DFT results

crystal & system & method & remark & result \\
\hline
subsurface interstitial O under the Co/Si-terminated CoSi2(110) surface & the most weakly bound atom of an adsorbed layer of 9.9 O atoms/nm² (8 per cell), with the others left on the surface, most stable site up to 2.15 Å deep & rev-vdW-DF2 & metastable, as a structure with a displaced host atom lies lower & maximal host-lattice displacement u_max produced jointly by all O atoms in the cell 1.13 Å; total strain energy of the substrate in the simulation cell, arising from all its O atoms 5.71 eV \\
the transition state for diffusion of O into the Si/Ti-terminated C54-TiSi2(131) surface & axes a < b < c, 1.4 O atoms/nm², between its most stable site on the surface and that up to 2.15 Å deep & rev-vdW-DF2 & - & maximum host-atom displacement Δr_max 1.24 Å; E_strain(host) 1.06 eV \\
atomic F on the N-terminated ε-TaN(10-11) surface & the most weakly bound atom of an adsorbed layer of 4.8 F atoms/nm² (4 per cell), with the others left on the surface, most stable site & rev-vdW-DF2 & - & maximal host-lattice displacement u_max produced jointly by all F atoms in the cell 0.22 Å; total strain energy of the substrate in the simulation cell, arising from all its F atoms 1.03 eV \\
saddle point for B migration into the Mo(100) surface & 1.3 B/nm², most stable surface site ↔ most stable subsurface site within the top 2.15 Å & rev-vdW-DF2 & the saddle leads to a state with a displaced host atom & maximum host-atom displacement Δr_max 1.14 Å; E_strain(host) 1.35 eV \\
F absorbed at a subsurface interstitial site of the Mo/Si-terminated tetragonal MoSi2(110) surface & 9.3 F/nm² adlayer (5 per cell), weakest-bound atom placed in its most stable position 2.15 to 4.3 Å beneath the surface, all others adsorbed & rev-vdW-DF2 & metastable, as a structure with a displaced host atom lies lower & maximal host-lattice displacement u_max produced jointly by all F atoms in the cell 0.92 Å; total strain energy of the substrate in the simulation cell, arising from all its F atoms 2.89 eV \\
O/RuAl(100) (Al-terminated surface) & most favorable site of the most weakly adsorbed atom at a surface coverage of 9.8 O atoms per nm² (7 per supercell), the rest left on the surface & rev-vdW-DF2 & the layer reconstructs the surface, and other reconstructions may be lower & maximal host-lattice displacement u_max produced jointly by all O atoms in the cell 1.86 Å; total strain energy of the substrate in the simulation cell, arising from all its O atoms 6.68 eV \\
transition state for H diffusion into Si-terminated PtSi(011) & axes b < a < c, the most weakly bound atom of an adsorbed layer of 10.1 H atoms/nm² (8 per cell), with the others left on the surface, between its most stable site up to 2.37 Å deep and that 2.37 to 4.73 Å deep & rev-vdW-DF2 & - & maximal host-lattice displacement u_max produced jointly by all H atoms in the cell 0.35 Å; total strain energy of the substrate in the simulation cell, arising from all its H atoms 0.92 eV \\